With r2SCAN+rVV10, we obtain for the band of the O-H stretch of hydrogen-bonded OH bonded to Ga and In (one mode per cell) at the reacting site before the step O-AlCl2* + H2O → O-AlCl(OH)* + HCl (earlier: AlCl3 monomer binds at O-H and loses Cl as HCl) on a-InGaZnO$_{4}$ terminated by OH at an areal density of 6.9 nm⁻² (cell area 1.2 nm²) (remark: not checked against measurements; one small patch, and a learned potential made the glass) a surface-normal component of the infrared intensity per cell of 15 km/mol.